Computed values

Compound & Method & Work of separation W_sep [J m⁻²] & Minimum distance across the interface d_min [Å] & Interface dipole Δ [eV] \\
\hline
orthorhombic Ag2BaSnS4(010) on an orthorhombic Ag3AsS4(010) substrate & r2SCAN+rVV10 & 0.356 & 2.64 & -0.0239 \\
Fm-3m PbTe(111) on F-43m InP(111)B, fit 2 & r2SCAN+rVV10 & 0.836 & 2.62 & -0.936 \\